DFT results

compound; system; method; remark; change in ionisation energy from the bare film (from the bulk band edge, mean of both faces) [eV]
a free-standing (100) film of 6 cation layers cut from antipolar orthorhombic (Pbca) ZrO2; indexed on a 10.1 × 5.3 × 5.1 Å cell, with 3 H2O taken up on each face per 27 Å² cell; HSE06 on r²SCAN+rVV10 geometries; "not checked against measurements; the bare film is only metastable; some molecules are loosely bound and turn easily; sensitive to the arrangement of H"; -1.23
a free-standing (011) film of 8 cation layers cut from polar orthorhombic (Pca21) Hf0.5Zr0.5O2; polar axis c, Hf and Zr in alternate planes, with 1 × (3 O replaced by 2 N) on each face per 37 Å² cell; one-shot HSE06 on r²SCAN+rVV10 orbitals and geometries; "not checked against measurements; the bare film is only metastable"; 0.46
a free-standing (101) film of 8 cation layers cut from polar orthorhombic (Pca21) HfO2; polar axis c, with 1 × (NH2⁻ added on the positive face and H⁺ added on the negative face) per 36 Å² cell; r²SCAN+rVV10; "not checked against measurements; the bare film is only metastable; sensitive to the arrangement of H"; -0.45
8-cation-layer free-standing (100) slab of NaCl-type MgO (Fm-3m); 4 adsorbed HF per face in a 2×2 cell (35 Å²); one-shot HSE06 on r²SCAN+rVV10 orbitals and geometries; "not checked against measurements; sensitive to the arrangement of H"; 0.02